{"formula": "zirconium antimonide (Zr2Sb)", "sg": "I4/mmm", "case": "(110) face", "xc": "r2SCAN", "E_surf [J/m²]": 1.4}
{"formula": "Nb2Hg2O7 pyrochlore (331) surface", "xc": "r2SCAN", "E_surf [J/m²]": 0.9}